DFT results

crystal & case & functional & remark & ¹⁷O QCC (C_Q) [MHz] \\
\hline
low-density amorphous InGaZnO4 (5.24 g/cm³) & O atom (bonded to 2 In and 1 Zn; 3.17 Å from the defect) at interstitial H (charge -1; as H on metal; nearest metals Ga at 1.6 Å, Zn at 2.4 Å, Zn at 2.4 Å, Zn at 2.8 Å and In at 3.0 Å) & LAK on r2SCAN geometries & such values missed their lab check; a learned potential made the glass; usually not the lowest form at this charge & 3.99 \\